Simulation summary

With DFT (PBEsol), we obtain for the band of the bend of OH bonded to two Hf (the highest in wavenumber of 3 such; one mode per cell) at the reacting site after the step O-H* + HfCl4 → O-HfCl3* + HCl on hydroxylated monoclinic HfO2(-111) with terminal and bridging OH densities of 2.3 and 2.3 nm⁻² respectively (1.3 nm² cell) (remark: not checked against measurements; the product may have lower forms) a per-cell infrared absorption intensity for light polarized normal to the surface of 0.4 km/mol.
With rev-vdW-DF2, we obtain for the band of the antisymmetric Al-O stretch of OH bonded to Al (mixed with the bend of OH bonded to Si; one mode per cell) at the reacting site before the step Al-O-H* + Hf(NMe2)4 → Al-O-Hf(NMe2)3* + HNMe2 (earlier: AlMe3 monomer binds at O-H and loses Me as CH4, then H2O replaces the grafted group's Me with OH, releasing CH4 (twice)) on α-cristobalite SiO2(101) with 4.9 single silanols per nm² (1.6 nm² cell) (remark: such values missed their lab check in r2SCAN+rVV10) a ν̃_harm of 847 cm^-1.
Calculations on the reaction Ir(MeCp)(chd)* → Ir(cyclo[C(CH2)CHCHCHCH])(chd)* + H* on Ir(211) precovered with 7.7 CO per nm² (1.82 nm² cell, chd: 1,3-cyclohexadiene) with optB88-vdW//rev-vdW-DF2 (remark: the same calculation in rev-vdW-DF2 missed its lab check on clean surfaces' barriers; any barrier to entering the layer is left out) yield a transition-state energy referenced to the vapor-phase reactant of -0.99 eV.
With DFT (r2SCAN), we obtain for an O atom (bonded to 4 In; 3.34 Å from the defect) at an O vacancy holding one H (charge -1; as H on metal; the missing O was bonded to 3 In; nearest metals In at 1.7 Å, In at 1.9 Å, In at 2.2 Å, In at 3.3 Å and In at 3.7 Å) in In-Zn-O in the amorphous phase (In:Zn at. ratio 2:1) (remark: not checked against measurements; a learned potential made the glass; it may ionize in a larger cell; metals trap two of the electrons, and in HSE06 such forms are almost never as stable as charge +1; without the cell's charged background, about 0.2 eV higher per unit of positive charge; with the core hole its sign may differ) an O 1s binding energy shift in the initial-state approximation, relative to the O mean in the pristine film of -0.11 eV and an O 1s binding energy shift without final-state effects, relative to the same atom in the absence of the defect of -0.16 eV.
Calculations on the (Al_Si + Be_Si) complex in 4H-SiC (P6_3mc) (4H polytype, charge -1, spin 1, on the hexagonal site of Si and the hexagonal site of Si, about C1 symmetry, nucleus: Si with 4 C at 1.86 to 1.90 Å, 1.86 Å from the atom with the most spin) with hybrid DFT (HSE06) (remark: the ground state is unsure; the isotropic part lacks core polarization) yield a smallest-magnitude principal value of the ²⁹Si hyperfine tensor of 12.2 MHz, a median-magnitude eigenvalue of A(²⁹Si) of 13.6 MHz and a largest-magnitude principal value of the ²⁹Si hyperfine tensor of 14.4 MHz.
With DFT (r2SCAN), we obtain for the (Si_In + H_i) complex in zinc-blende InP (F-43m) (charge 0, C3v symmetry, local vibrational mode: the highest of 7, mainly a stretch of Si-H) a harmonic frequency shift on replacing the defect's hydrogen with deuterium of -541.1 cm^-1, a harmonic frequency ratio r = ω(H)/ω(D) for deuterium substitution of the defect's hydrogen of 1.394 and a harmonic vibrational frequency shift on substituting ³⁰Si for the defect's ²⁸Si of -1.8 cm^-1.
Calculations on the (Al_C + Ge_C) complex in diamond (C) (charge +1, atom: Ge with 3 C at 1.82 Å and 1 Al at 2.25 Å, part of the defect) with r²SCAN ΔSCF (remark: such values missed their lab check; one k-point can split like atoms by about 0.3 eV) yield a Ge 2p core-level binding energy shift relative to substitutional Ge on the C site in charge state 0 of 1.16 eV, an initial-state contribution to the Ge 2p core-level shift relative to substitutional Ge on the C site in charge state 0 of 1.24 eV and a core-hole screening contribution to the Ge 2p binding-energy shift with respect to substitutional Ge_C with charge 0 of -0.08 eV.
Calculations on the reaction Ru(chd)(CO)3(g) + 4/3 O3(g) → Ru(s) + C6H6(g) + 3 CO2(g) + H2O(g) (chd: 1,3-cyclohexadiene) with rev-vdW-DF2 (remark: this method missed its lab check, putting depositions too far uphill) yield an electronic reaction energy ΔEr of -11.15 eV, a ΔrG at 200 °C, pi = 1 bar for every gas of -12.69 eV, a ΔrG at 300 °C, pi = 1 bar for every gas of -13.01 eV and a ΔrG at 400 °C, pi = 1 bar for every gas of -13.33 eV.
Calculations on Sn on Ga's site next to a vacancy of Ga in InGaZnO4 (P2/m) (with its cations ordered, net spin 1 μB at charge +1 and 2 μB at charge 0, in a metastable form at charge +1) with HSE06 + one-dimensional multiphonon theory (remark: may be a broken-symmetry spin state; one charge is never the lowest (negative U); the spin is unsure; from an extrapolated curve; other routes probably dominate; such values missed their lab check badly, and real capture can be far faster) yield a direct NMP hole capture cross section, 300 K, charge state 0 of 5e-17 cm², a direct NMP hole capture cross section, 150 K, charge state 0 of 6.4e-17 cm², a direct NMP hole capture cross section, 450 K, charge state 0 of 4.2e-17 cm², a nonradiative hole capture coefficient at 300 K, direct multiphonon emission, for a centre initially in charge state 0 of 4.1e-10 cm³/s and an activation energy of the hole capture cross section near 300 K for charge state 0 of -0.01 eV.
Calculations on a C atom (bonded to 3 H and O; one of 4 alike) of intact adsorbed Hf(OMe)4 on hydroxylated anatase TiO2(001) surface (4.7 terminal OH/nm²) (coverage 0.78 per nm²) with PBEsol ΔSCF on r²SCAN+rVV10 geometries (remark: not checked against measurements; the real surface's full reconstruction is left out) yield a C 1s XPS chemical shift from C bound to 3 H and one O in gas-phase hafnium(IV) methoxide of -0.27 eV.
Calculations on randomly placed Si vacancies in VSi2 (P6222) (3.2 per 100 lattice sites, or 5% of the Si sites, begun with parallel moments) with DFT (PBEsol) yield a r.m.s. atomic displacement √⟨u²⟩ relative to the lattice sites of 0.06 Å and an ε₁,max over all cells, relative to the perfect crystal at equal volume, ±2 points of 0.3 %.
Calculations on Sc on Ga's site next to interstitial N in wurtzite GaN (P63mc) (charge +1, Cs symmetry, local vibrational mode: the 2nd highest of 2, in a phonon gap) with PBEsol at r²SCAN's lattice (remark: its lab check passed, but had no case like this) yield a ν_harm of 379 cm^-1.
With PBEsol + non-self-consistent spin-orbit coupling on rescaled r²SCAN geometries, we obtain for W2N (I4_1/amd) (remark: not checked against measurements) a bulk ballistic conductance per unit area along [001] at 300 K of 0.707 ×10¹⁵ S/m².
With LAK on r²SCAN geometries, we obtain for an O atom (bonded to 3 Ga; 2.74 Å from the defect) at an O vacancy holding one H (charge -1; as H on metal; the missing O was bonded to 1 In and 2 Ga; nearest metals Ga at 1.6 Å, Ga at 2.0 Å, In at 2.2 Å, Ga at 3.3 Å and Ga at 3.3 Å) in amorphous In-Ga oxide (In:Ga = 1:5) (remark: such values missed their lab check; a learned potential made the glass; metals trap two of the electrons, and in HSE06 such forms are almost never as stable as charge +1) a ¹⁷O quadrupolar coupling constant C_Q of 4.25 MHz.
Calculations on the (Na_Mg + Ti_Mg) complex in MgO (Fm-3m) (charge 0, spin 1/2, about Cs symmetry, nucleus: Na with 6 O at 2.19 to 2.24 Å, part of the defect, 2.97 Å from the atom with the most spin) with DD-PBE0 on HSE06 geometries yield a ²³Na quadrupolar coupling constant CQ of -0.47 MHz and a spin-up minus spin-down electron count in the atom's Voronoi cell of 0.001 electrons.
Calculations on a Ga atom (bonded to 4 O; 3.90 Å from the defect) at interstitial H (charge -1; as a hydroxyl; nearest metals Zn at 2.3 Å, Ga at 2.5 Å, In at 2.7 Å, In at 3.0 Å and Ga at 3.1 Å) in a-InGaZnO (In:Ga:Zn = 2:3:1) with LAK on r²SCAN geometries (remark: such values missed their lab check; a learned potential made the glass; it may ionize in a larger cell; metals trap two of the electrons, and in HSE06 such forms are almost never as stable as charge +1; includes a lasting rearrangement of the glass) yield a C_Q(⁷¹Ga) of -13.1 MHz.